formula  space group  case  theory  remark  (1+/0) CTL above the VBM [eV]  donor ionization energy (1+/0) [eV]  acceptor ionization energy (0/1-) [eV]  (0/1-) CTL below the CBM [eV]
Ga7AlAs8  F-43m, no. 216  rhodium atom occupying an aluminum lattice site (RhAl), ordered alloy  r2SCAN with HSE06 band edges  spin-orbit coupling matters here, and is left out; less sure for a partly filled d or f shell; a lower state may be missing  0.59  0.90  0.88  0.61